DFT results

CoNi5Ga3GeAs2 in Pmn2_1; DFT-r2SCAN; modulus of rigidity (G): 64.4 GPa; Young's modulus: 168 GPa
TaMn6Pd in Amm2; DFT-r2SCAN; largest atom-resolved magnetic moment: 3.88 μB; Js: 0.52 T; magnitude of the spin polarization at the Fermi level: 10 %; FM stabilisation energy against the most favourable competing order: -61 meV per magnetic atom
Cr2Mn3H5 in P-3m1; DFT-r2SCAN; bulk modulus B: 120 GPa
Cu2CoSe3 in Cc; HSE06+D3; volume: 20.1 Å³ per atom